## Ga₂Se₂S (P1), neutral sulfur-on-selenium antisite defect (SSe) (site 3 of 4), 30-atom host supercell, chemical potentials taken from the elemental phases
DFT-PBE results
formation energy E_f: -0.13 eV